Simulation summary

When RbAgC2 [#123] is calculated with vdW-DF2, the lowest optical phonon at the zone centre (negative if imaginary) is 42.02 cm⁻¹.
We ran HSE06 on spinel ZnGa2O4 [Fd-3m] (+1.5% uniaxial strain along [110]) and found that its computed smallest direct gap is 4.482 eV, its energy relative to the unstrained cell is 1.720 meV/atom and its uniaxial stress, positive in tension is 3.534 GPa.